{"compound": "CCHCHC* → 2 CHC* on Al/Ni-terminated NiAl(110)", "method": "RPBE//rev-vdW-DF2", "remark": "not checked against measurements", "ΔEr (each adsorbed species calculated separately) [eV]": 0.68}
{"compound": "the reaction CHCHCCHCHC* → CCHCHCCHC* + H* on Ru(10-11)", "method": "RPBE//rev-vdW-DF2", "remark": "not checked against measurements", "ΔEr (each adsorbed species calculated separately) [eV]": -0.49}
{"compound": "dissociation of adsorbed HCHO into adsorbed HCO and H on the Al/Co-terminated CoAl(110) surface", "method": "RPBE//rev-vdW-DF2", "remark": "not checked against measurements", "ΔEr (each adsorbed species calculated separately) [eV]": -0.48}
{"compound": "otherwise H-covered 4H-SiC(000-1) with bilayer steps", "system": "reaction SiCl2(g) → SiCl2* (addition to dangling bonds; the Si atom bridges the two sites) at an atom of a step's edge and a top atom bonded to it (bare Si and bare C), 2.62 nm² cell", "method": "rev-vdW-DF2//r2SCAN+rVV10", "remark": "not checked against measurements", "ΔE_rxn from the separated reactants to the product [eV]": -2.21}
{"compound": "a-WO₃ surface (4.1 OH nm⁻²) representing the native oxide of tungsten", "system": "reaction O-H* + Ru(tmm)(CO)3 → O-Ru(CO)3(tmm·H)* (Ru(tmm)(CO)3 = tricarbonyl(trimethylenemethane)ruthenium) at a full inhibitor layer of butylphosphonic acid (bound by BuPO3H2 + OH* → PC4H10O3* + H2O; 1.4 per nm²), less one molecule per cell,, simulation cell cross-section 1.46 nm²", "method": "r2SCAN+rVV10", "remark": "not checked against measurements; one patch of a glass that a learned potential made", "adsorbed-product state energy with respect to the isolated reactants [eV]": -1.43}
{"compound": "the reaction CCHCH2CCCHC* → CHCCCH2CHC* + C* on Ir(111)", "method": "rev-vdW-DF2", "remark": "not checked against measurements", "ΔEr (each adsorbed species calculated separately) [eV]": 0.09}
{"compound": "reaction C2H2* → 2 CH* on Si-terminated C49-TiSi2(021) (axes a < c < b)", "method": "r2SCAN+rVV10//rev-vdW-DF2", "remark": "not checked against measurements", "ΔEr (each adsorbed species calculated separately) [eV]": -0.95}
{"compound": "SiF* dissociation to F* and Si* on the Si-terminated (112) surface of tetragonal WSi₂", "method": "r2SCAN+rVV10//rev-vdW-DF2", "remark": "not checked against measurements; the surface itself rearranges", "ΔEr (each adsorbed species calculated separately) [eV]": -0.60}
{"compound": "dissociation of adsorbed CH₂OH into adsorbed HCHO and H on Mo(110)", "method": "rev-vdW-DF2", "remark": "not checked against measurements", "ΔEr (each adsorbed species calculated separately) [eV]": -1.24}
{"compound": "elementary step CH₃C(N)NCHO* + O* → CH₃C(N)NCO* + OH* on Cu(111)", "method": "RPBE//rev-vdW-DF2", "remark": "not checked against measurements", "ΔEr (each adsorbed species calculated separately) [eV]": -0.39}
{"compound": "cyclo[CH₂CH₂CH₂CH₂CH₂CH₂]* → cyclo[CH₂CH₂CH₂CH₂CH₂CH]* + H* on CsCl-type RuSi(110) with mixed Ru/Si termination", "method": "RPBE//rev-vdW-DF2", "remark": "not checked against measurements", "ΔEr (each adsorbed species calculated separately) [eV]": 0.91}
{"compound": "hydroxylated α-Al₂O₃(0001) with 15.3 bridging OH/nm²", "system": "reaction O-H* + Si2Cl6 → O-Si(SiCl3)Cl2* + HCl (first ligand exchange; SiCl3 = trichlorosilyl), periodic surface cell, 1.37 nm²", "method": "rev-vdW-DF2//r2SCAN+rVV10", "remark": "not checked against measurements", "reaction energy from separated reactants to separated products, best site found [eV]": -0.88}
{"compound": "Si(100)-2×1 with the dangling bond of every dimer atom saturated by one F", "system": "etch step (*Si)2SnF2 + F2(g) → (*Si)SnF3 + *SiF (F2 breaking the Sn-Si back bond; once the site has reacted with 1 F2; Sn in place of the reacting Si atom), supercell cross-section 1.18 nm²", "method": "RPBE//r2SCAN+rVV10", "remark": "not checked against measurements", "reaction energy ΔEr (product relative to isolated reactants) [eV]": -5.44}
{"compound": "Nb(110) with its terrace covered by 0.8 Cl per nm²", "system": "etch step *NbCl2 + *Cl → NbCl3(g) (the Nb is an adatom, and takes Cl from the terrace), 1.23 nm^2 surface supercell", "method": "r2SCAN+rVV10", "remark": "not checked against measurements; the open-shell product is less sure", "energy of reaction with the products at infinite separation [eV]": 6.06, "reaction energy of the product desorption step [eV]": 5.46, "desorption energy of the gas-phase product from its most stable adsorbed configuration found [eV]": 5.66}
{"compound": "Cu₂O(100) with 5.6 bridging OH/nm² (model of native copper oxide)", "system": "reaction O-H* + Hf(NMe2)4 → O-Hf(NMe2)3* + HNMe2 (Hf(NMe2)4 = tetrakis(dimethylamido)hafnium) at a full inhibitor layer of bis(dimethylamino)dimethylsilane (bound by SiMe2(NMe2)2 + H* → SiC4H12N* + C2H7N; 1.4 per nm²), less one molecule per cell,, simulation cell cross-section 1.43 nm²", "method": "HSE06-D3(BJ)//r2SCAN+rVV10", "remark": "not checked against measurements", "adsorbed-product state energy with respect to the isolated reactants [eV]": -2.34}
{"compound": "the reaction MoO(NH)(OH)* → MoO(H2O)N* on Mo/N-terminated β-Mo2N(001)", "method": "RPBE//rev-vdW-DF2", "remark": "this method puts whole depositions too far uphill", "ΔEr (each adsorbed species calculated separately) [eV]": 0.97}